First-principles data

BF3 on an initially clean (110) surface of NiAl, molecular adsorbate, areal density 1.08 nm⁻² / vdW-DF2 / shortest bond from adsorbate B to surface Ni: 2.10 angstrom